Calculated properties

crystal & symmetry & system & experimental value & theory & remark & result \\
\hline
GaAl7N8 & Cm & Pd on Ga's site, an ordered alloy & - & HSE06 & less sure for a partly filled d or f shell; the host's gap may be too narrow & (−2/−3) defect level above the top of the valence band 4.34 eV; (−2/−3) defect level below the bottom of the conduction band 0.89 eV \\
substitutional P on the W site in freestanding 2H-WSe$_2$ monolayer & - & - & - & r2SCAN+rVV10 with spin–orbit coupling & such values missed their lab check & (−1/−2) defect level above the top of the valence band 2.03 eV; (−1/−2) defect level below the bottom of the conduction band -0.62 eV; absolute (-1/-2) transition level (vacuum level = 0) -3.06 eV \\
zircon-type HfSiO$_4$ & - & Fe dopant on a Si site (Fe$_{Si}$) & - & r2SCAN with HSE06 band edges & less sure for a partly filled d or f shell; the host's gap may be too narrow; this method missed its lab check & (+2/+1) defect level above the top of the valence band 0.62 eV; (+2/+1) defect level below the bottom of the conduction band 6.62 eV; (+1/0) defect level above the top of the valence band 1.62 eV; (+1/0) defect level below the bottom of the conduction band 5.62 eV; (0/−1) defect level above the top of the valence band 2.41 eV; (0/−1) defect level below the bottom of the conduction band 4.83 eV \\
cubic ordered Mg$_{0.75}$Cd$_{0.25}$Te & P$\bar{4}$3m & Si dopant on a Mg site (Si$_{Mg}$), ordered phase of the alloy & - & DD-RSH-CAM & spin-orbit coupling matters here, and is left out; a charge may not be stable & (+2/+1) defect level above the top of the valence band 1.61 eV; (+2/+1) defect level below the bottom of the conduction band 1.75 eV; (+1/0) defect level above the top of the valence band 1.81 eV; (+1/0) defect level below the bottom of the conduction band 1.55 eV; (0/−1) defect level above the top of the valence band 3.14 eV; (0/−1) defect level below the bottom of the conduction band 0.21 eV \\
wurtzite CdS & - & Pt interstitial defect (Pt$_{i}$) & - & G0W0 from r2SCAN + r2SCAN+rVV10 relaxation energies & a lower state may be missing; spin-orbit coupling matters here, and is left out; less sure for a partly filled d or f shell; not converged with the cell's size; not checked against measurements & (+2/+1) defect level above the top of the valence band 0.72 eV; (+1/0) defect level above the top of the valence band 1.07 eV \\
wurtzite AlN & P63mc & Zn on Al's site next to a vacancy of Al, net spin 3 μB at charge -1 and 2 μB at charge -2 & - & DD-r2SCAN & the spin is unsure; the pair isn't bound at some charges & (−1/−2) defect level above the top of the valence band 2.82 eV; (−1/−2) defect level below the bottom of the conduction band 3.83 eV \\
extra antimony atom in sp² amorphous BN & - & mean of per-cell minimum-energy sites & - & r²SCAN & not checked against measurements; the glass is a bond-switching model; the guest binds to a flaw of the glass in some cells & (+2/+1) defect level above the top of the valence band 0.34 eV; (+1/0) defect level above the top of the valence band 0.46 eV \\
ordered Hf$_{0.5}$Zr$_{0.5}$O$_2$ & Cmmm & Ca dopant on a Zr site (Ca$_{Zr}$) & - & HSE06 & the host's gap may be too narrow & (+1/−2) defect level above the top of the valence band 0.67 eV; (+1/−2) defect level below the bottom of the conduction band 4.69 eV \\
monoclinic HfO$_2$ & - & Sn dopant on a Hf site next to a Mg dopant on a Hf site (Sn$_{Hf}$–Mg$_{Hf}$), ground-state structure at each charge state q & - & r²SCAN & its two charges lie on unlike sites or axes; not checked against measurements & (0/−2) defect level above the top of the valence band 0.58 eV; pressure dependence of the (0/-2) level above E$_V$, d(E$_T$ − E$_V$)/dP 10 meV/GPa; pressure coefficient of E$_C$ − ε(0/-2) -5 meV/GPa \\
diamond cubic Si & - & Zn on a lattice site next to Zn on a lattice site (Zn$_{Si}$–Zn$_{Si}$), ground-state structure at each charge state q & - & DD-r2SCAN & - & (−1/−2) defect level above the top of the valence band 0.58 eV; pressure dependence of the (-1/-2) level above E$_V$, d(E$_T$ − E$_V$)/dP 3 meV/GPa; pressure coefficient of E$_C$ − ε(-1/-2) -20 meV/GPa \\
wurtzite InN & P63mc & interstitial Au & - & DD-RSH-CAM + a hydrogenic model with r2SCAN's band mass & an unsure finite-size correction; a lower state may be missing; spin-orbit coupling matters here, and is left out; less sure for a partly filled d or f shell; this method missed its lab check & (+1/0) defect level above the top of the valence band 0.68 eV; (+1/0) defect level below the bottom of the conduction band 0.00 eV \\
cubic ordered Ga$_{0.25}$Al$_{0.75}$P & P$\bar{4}$3m & Sn dopant on a P site (Sn$_{P}$), ordered phase of the alloy & - & HSE06 & not checked against measurements & (+1/0) defect level above the top of the valence band 0.51 eV; (+1/0) defect level below the bottom of the conduction band 1.80 eV; (0/−1) defect level above the top of the valence band 1.06 eV; (0/−1) defect level below the bottom of the conduction band 1.24 eV \\
rock-salt PbSe & Fm-3m & interstitial Ti & - & r2SCAN+rVV10 with HSE06 band edges & a lower state may be missing; spin-orbit coupling matters here, and is left out; less sure for a partly filled d or f shell; a charge may not be stable; this method missed its lab check & (+4/+3) defect level above the top of the valence band 0.54 eV; (+4/+3) defect level below the bottom of the conduction band 0.18 eV; (+3/+2) defect level above the top of the valence band 0.71 eV; (+3/+2) defect level below the bottom of the conduction band 0.01 eV \\
α-BeO & - & Ta interstitial defect (Ta$_{i}$) & - & G0W0 from r2SCAN + r2SCAN relaxation energies & a lower state may be missing; spin-orbit coupling matters here, and is left out; less sure for a partly filled d or f shell; an unsure finite-size correction; the host's gap may be too narrow; the guest may have taken a host atom's site; not converged with the cell's size; not checked against measurements & (+5/+4) defect level above the top of the valence band 2.98 eV \\
rutile TiO$_2$ & - & Mg dopant on a Ti site (Mg$_{Ti}$), total magnetization (μB): 1 for q = -1, 0 for q = -2 & - & HISS & one charge is never the lowest (negative U); depends on the cell's size; the host itself traps this carrier about as well; this method missed its lab check & (−1/−2) defect level above the top of the valence band 0.87 eV; (−1/−2) defect level below the bottom of the conduction band 3.29 eV \\
wurtzite ZnO & P63mc & Ag on Zn's site next to S on O's site, in its lowest form at each charge & - & DD-r2SCAN & its two charges lie on unlike sites or axes; not checked against measurements & (+3/0) defect level above the top of the valence band 1.05 eV; pressure dependence of the (+3/0) level above E$_V$, d(E$_T$ − E$_V$)/dP -20 meV/GPa; pressure coefficient of E$_C$ − ε(+3/0) 36 meV/GPa \\
cubic ZnS & - & I dopant on a S site (I$_{S}$) & ZnS (phase not stated): defect level below the conduction band 140 meV (for I, donor) & DD-RSH-CAM + a hydrogenic model with r2SCAN's band mass & this method missed its lab check & (+1/0) defect level above the top of the valence band 4.06 eV; (+1/0) defect level below the bottom of the conduction band 0.04 eV \\
orthorhombic Si$_2$CN$_4$ & Aea2 & Hf dopant on a Si site (Hf$_{Si}$) & - & r2SCAN with HSE06 band edges & spin-orbit coupling matters here, and is left out; less sure for a partly filled d or f shell; may be too deep; the carriers may be the host's own; a charge may not be stable; the host's gap may be too narrow & (0/−2) defect level above the top of the valence band 4.72 eV; (0/−2) defect level below the bottom of the conduction band 1.05 eV \\
substitutional Te on the Mo site in freestanding 2H-MoTe$_2$ monolayer & - & - & - & rev-vdW-DF2 & such values missed their lab check & (0/−1) defect level above the top of the valence band 0.75 eV; (0/−1) defect level below the bottom of the conduction band 0.36 eV \\
zinc-blende BAs & - & Ir dopant on a B site (Ir$_{B}$) & - & r2SCAN with HSE06 band edges & spin-orbit coupling matters here, and is left out; less sure for a partly filled d or f shell; a charge may not be stable & (+2/+1) defect level above the top of the valence band 0.15 eV; (+2/+1) defect level below the bottom of the conduction band 1.68 eV \\
monoclinic ordered Sc$_{0.125}$Al$_{0.875}$N & Cm & W interstitial defect (W$_{i}$), ordered phase of the alloy & - & G0W0 from r2SCAN + r2SCAN relaxation energies & a lower state may be missing; spin-orbit coupling matters here, and is left out; less sure for a partly filled d or f shell; a charge may not be stable; the host's gap may be too narrow; not converged with the cell's size; not checked against measurements & (0/−1) defect level above the top of the valence band 5.12 eV \\
wurtzite GaN & - & Sc dopant on a Ga site next to a Li dopant on a Ga site (Sc$_{Ga}$–Li$_{Ga}$), total magnetization (μB): 3 for q = +1, 2 for q = 0 & - & DD-r2SCAN & the same atoms are lower as another defect; the spin is unsure & (+1/0) defect level above the top of the valence band 0.32 eV; (+1/0) defect level below the bottom of the conduction band 3.37 eV \\
monoclinic InGaZnO$_4$ & P2/m & F interstitial defect next to a Hf dopant on an In site (F$_{i}$–Hf$_{In}$), ordered-cation cell, In site, coordination number 6 (O), d$_{avg}$ = 2.19 Å, M = 1 μB (q = +1), M = 0 μB (q = 0), metastable at q = 0 & - & HISS & this method missed its lab check & (+1/0) defect level above the top of the valence band 1.88 eV; (+1/0) defect level below the bottom of the conduction band 2.17 eV \\
cubic Sc2O3 & Ia-3 & Li on Sc's site, on the 8a site with 6 O neighbours at a mean 2.12 Å & - & DD-RSH-CAM & the host's gap may be too wide & (+3/+2) defect level above the top of the valence band 1.07 eV; (+3/+2) defect level below the bottom of the conduction band 6.21 eV; (+2/−1) defect level above the top of the valence band 1.98 eV; (+2/−1) defect level below the bottom of the conduction band 5.30 eV; (−1/−2) defect level above the top of the valence band 2.20 eV; (−1/−2) defect level below the bottom of the conduction band 5.08 eV \\
triclinic ordered GeSe$_{0.75}$S$_{0.25}$ & P$\bar{1}$ & Sb dopant on a S site (Sb$_{S}$), ordered phase of the alloy & - & HSE06 & may be too deep; not checked against measurements & (0/−1) defect level above the top of the valence band 0.35 eV; (0/−1) defect level below the bottom of the conduction band 1.11 eV \\
beta-Si$_3$N$_4$ & - & Si-on-N antisite defect next to a B dopant on a Si site (Si$_{N}$–B$_{Si}$), N site in a shell of 3 Si, mean radius 1.73 Å, charge states +1 and 0 with net moments of 1 μB and 0 μB respectively & - & DD-r2SCAN & the same atoms are lower as another defect & (+1/0) defect level above the top of the valence band 2.26 eV; (+1/0) defect level below the bottom of the conduction band 4.69 eV \\
4H-SiC & - & S dopant on a C site next to an As dopant on a Si site (S$_{C}$–As$_{Si}$), ground-state structure at each charge state q & - & DD-r2SCAN & the pair may not be bound; its two charges lie on unlike sites or axes; not checked against measurements & (+3/+2) defect level above the top of the valence band 1.42 eV; pressure dependence of the (+3/+2) level above E$_V$, d(E$_T$ − E$_V$)/dP 10 meV/GPa; pressure coefficient of E$_C$ − ε(+3/+2) -7 meV/GPa \\
monoclinic ZrO$_2$ & P2$_1$/c & N dopant on an O site next to a La dopant on a Zr site (N$_{O}$–La$_{Zr}$), ground-state structure at each charge state q & - & r²SCAN & its two charges lie on unlike sites or axes; not checked against measurements & (+1/0) defect level above the top of the valence band 1.32 eV; pressure dependence of the (+1/0) level above E$_V$, d(E$_T$ − E$_V$)/dP -23 meV/GPa; pressure coefficient of E$_C$ − ε(+1/0) 23 meV/GPa \\
Zr on Mo's site beside an adatom of H in free-standing monolayer 2H-MoSe2 & - & - & - & HSE06 & depends on the cell's size; the same atoms are lower as another defect; such values missed their lab check & (+1/0) defect level above the top of the valence band -0.16 eV; (+1/0) defect level below the bottom of the conduction band 2.14 eV; absolute (+1/0) transition level (vacuum level = 0) -5.88 eV \\
monoclinic As$_2$Se$_3$ & C2/m & Mg interstitial defect (Mg$_{i}$) & - & DD-RSH-CAM + a hydrogenic model with r2SCAN's band mass & a lower state may be missing; this method missed its lab check & (+2/+1) defect level above the top of the valence band 0.94 eV; (+2/+1) defect level below the bottom of the conduction band 0.00 eV; (+1/0) defect level above the top of the valence band 0.94 eV; (+1/0) defect level below the bottom of the conduction band 0.00 eV \\
corundum (Al$_2$O$_3$) & - & F dopant on an O site next to a C dopant on an O site (F$_{O}$–C$_{O}$), ground-state structure at each charge state q & - & HSE06 & the spin is unsure; its two charges lie on unlike sites or axes; not checked against measurements & (+1/0) defect level above the top of the valence band 3.06 eV; pressure dependence of the (+1/0) level above E$_V$, d(E$_T$ − E$_V$)/dP 4 meV/GPa; pressure coefficient of E$_C$ − ε(+1/0) 47 meV/GPa \\
cubic BN & F$\bar{4}$3m & Rh dopant on a B site (Rh$_{B}$) & - & G0W0 from r2SCAN + r2SCAN relaxation energies & less sure for a partly filled d or f shell; an unsure finite-size correction; the host's gap may be too narrow; not converged with the cell's size; not checked against measurements & (+2/+1) defect level above the top of the valence band 1.55 eV \\